{"compound": "MgBeCdSe3", "space_group": "Cc", "method": "hybrid DFT (HSE06)", "formation energy [eV per atom]": -1.0}
{"compound": "triclinic Fr₃CsH₄O₄", "space_group": "P1, triclinic", "method": "DFT (r2SCAN)", "computed band gap [eV]": 3.8}